Computed values

AsSe2 in P21, temperature: 600, bands: hse06, carriers: holes, doping: 19 by perturbation theory (r2SCAN) => ε_∞ (AMSET input) 10.2
AgCuInGaTe4 in I-4 by perturbation theory (r2SCAN) => ε_∞ (AMSET input) 11.0
Ag2ZnSiS4 in No. 82 by perturbation theory (r2SCAN) => ε_∞ (AMSET input) 5.9
PbCuAsO4 in P-1 by perturbation theory (r2SCAN+U) => ε_∞ (AMSET input) 4.3
cotunnite-type SrH2 in Pnma by perturbation theory (r2SCAN) => ε_∞ (AMSET input) 3.8
CdZnTeSe in R3m by perturbation theory (r2SCAN) => ε_∞ (AMSET input) 7.1
SrSn3Se4 in Pm by perturbation theory (r2SCAN) => ε_∞ (AMSET input) 13.3
Cd4Te2SeS in No. 121 by perturbation theory (r2SCAN) => ε_∞ (AMSET input) 6.9